At the PBEsol (partly with r²SCAN force constants) + T-matrix and Boltzmann transport level, an As_{O} center in monoclinic hafnium oxide (O site with CN = 3, charge q = +1, As off-site after optimization, akin to a close interstitial–vacancy pair, carrier scattering excluded, defect conc. 1E20/cm³, unit cell with a < b < c) (remark: the same calculation in r2SCAN missed its lab check on dopants that give free carriers; the defect's scattering is probably a little low; the host's anharmonic force constants fit less well than usual) shows a lattice thermal conductivity at 300 K (along a) of 9.10 W/(m K), a lattice thermal conductivity at 300 K (along b) of 9.93 W/(m K) and a lattice thermal conductivity at 300 K (perpendicular to a and b) of 8.03 W/(m K).

According to DFT-PBEsol, the band of the O-H stretch of OH bonded to Zr (the highest in wavenumber of 3 such; one mode per cell) at the reacting site before the step Zr-O-H* + HfCl4 → Zr-O-HfCl3* + HCl (earlier: ZrCl4 binds at O-H and loses Cl as HCl, then H2O replaces the grafted group's Cl with OH, releasing HCl (three times)) on α-cristobalite SiO2(101) with 4.9 single silanols per nm² (1.6 nm² cell) (remark: not checked against measurements; rough, from few k-points) has an infrared intensity (per cell, summed over both in-plane directions) of 77 km/mol.